DFT results

wurtzite-stannite CdCu2SiSe4, uniaxially strained by +1% along [100] by HSE06 -> calculated electronic band gap 1.57 eV
TaLi3SSe3 in R3m, rhombohedral by sX-LDA -> calculated electronic band gap 3.15 eV